With BEEF-vdW, we obtain for a neutral Cu vacancy in CuGe2P3 [Imm2] (30-atom cell, from the pure elements) (remark: doubtful: it includes the strain energy of another functional's geometry) an E_f of 0.85 eV.
Calculations on a neutral Ge-on-Pt antisite in Pt3Pd3GeSi2 [P3] (27-atom cell, from the pure elements) with MACE-MPA-0 (machine-learned potential) yield an E_f of 2.21 eV.
Calculations on a neutral Ti-on-W antisite in TiTaWMo [F-43m] (32-atom cell, from the pure elements) with r²SCAN-L (remark: doubtful: it includes the strain energy of another functional's geometry) yield an E_f of 0.08 eV.
Calculations on the point defect S_{i}^{0} in Ni3Cs2S4 [Fmmm] (36-atom supercell, referenced to the pure elements) with HSE06 yield an E_f of 0.52 eV.
Calculations on a neutral Ru vacancy in RuCuZn2 [C2/m] (36-atom cell, from the pure elements) with r2SCAN yield an E_f of 1.01 eV.
Calculations on the point defect V_{Te}^{0} (site 4 of 4) in GaAuTe2 [P1] (32-atom supercell, referenced to the pure elements) with LDA (remark: doubtful: it includes the strain energy of another functional's geometry) yield an E_f of 1.53 eV.
With SevenNet-0 (machine-learned potential), we obtain for the point defect H_{i}^{0} in TiLi2N2 [P-3m1] (45-atom supercell, referenced to the pure elements) an E_f of 0.89 eV.
With HSE06, we obtain for the point defect V_{Sc}^{0} (12-fold site) in Sc4O [Pm-3m] (supercell of 35 atoms, under oxygen-rich conditions) (remark: doubtful: it includes the strain energy of another functional's geometry) an E_f of -0.44 eV.
With WC, we obtain for the point defect V_{Ge}^{0} in Mn3Ta2Ge [R-3m] (24-atom supercell, referenced to the pure elements) (remark: doubtful: it includes the strain energy of another functional's geometry) an E_f of 4.17 eV.
With r²SCAN+rVV10, we obtain for the point defect Vac_{O}^{0} (2-fold site) in V2MnBaK2O8 [P-3m1] (28-atom supercell, referenced to the pure elements) an E_f of 5.58 eV.
With r²SCAN+rVV10, we obtain for the point defect V_{Ni}^{0} in ZnNi2Mn [P4/mmm] (32-atom supercell, referenced to the pure elements) (remark: doubtful: it includes the strain energy of another functional's geometry) an E_f of 1.51 eV.
With rVV10, we obtain for the point defect Zr_{Se}^{0} (next to 3 Li and 3 Mn) in Mn2ZrLiSe6 [P-3m1] (30-atom supercell, referenced to the pure elements) an E_f of 2.56 eV.
Calculations on the point defect As_{i}^{0} in TiSc5As6 [C2/m] (36-atom supercell, referenced to the pure elements) with HSE06 (remark: doubtful: it includes the strain energy of another functional's geometry) yield an E_f of 4.39 eV.
Calculations on the point defect V_{Y}^{0} in GaYGe [P3m1] (24-atom supercell, referenced to the pure elements) with LDA (remark: doubtful: it includes the strain energy of another functional's geometry) yield an E_f of 3.32 eV.
With HSE06+D3(BJ), we obtain for the point defect Te_{Se}^{0} (site 3 of 3) in Hf2Se3Te [P2/m] (24-atom supercell, referenced to the pure elements) (remark: doubtful: it includes the strain energy of another functional's geometry) an E_f of 0.76 eV.
Calculations on the point defect Al_{Ru}^{0} (8-fold site) in Al4PtRu3 [R-3m] (32-atom supercell, referenced to the pure elements) with LAK (remark: doubtful: it includes the strain energy of another functional's geometry) yield an E_f of 0.92 eV.